Crystal  Space group  System  Theory  Electronic density of states near the Fermi level (within about 0.2 eV) [states/eV per atom]
strontium titanium niobium oxide (Sr₂TiNbO₆)  P4/mmm  +3% biaxial strain in the (001) plane, other dimensions held  WC  0.230